Sr$_{3}$BiI$_{3}$ in Pm$\bar{3}$m
functional: r2SCAN+rVV10
E$_{f}$: -1.70 eV per atom

Yb$_{2}$CoIrO$_{6}$ in C2/m
functional: r2SCAN+U
E$_{f}$: -2.24 eV per atom

Ca$_{12}$Be$_{17}$O$_{29}$ in F$\bar{4}$3m
functional: r²SCAN
E$_{f}$: -3.06 eV per atom

TiFeSi in P-62m
functional: r²SCAN
E$_{f}$: -0.65 eV per atom

Tl$_{2}$NpTa$_{3}$O$_{12}$ in R$\bar{3}$m
functional: r²SCAN
E$_{f}$: -2.61 eV per atom

La3Pd12Sn in P4/mmm
functional: r²SCAN
E$_{f}$: -0.73 eV per atom

Ni$_{2}$PtCu$_{2}$Zn$_{2}$ in C2/m
functional: r²SCAN
E$_{f}$: -0.17 eV per atom

CuCd$_{3}$Cl$_{8}$ in C2/m
functional: r2SCAN+U+rVV10
E$_{f}$: -1.18 eV per atom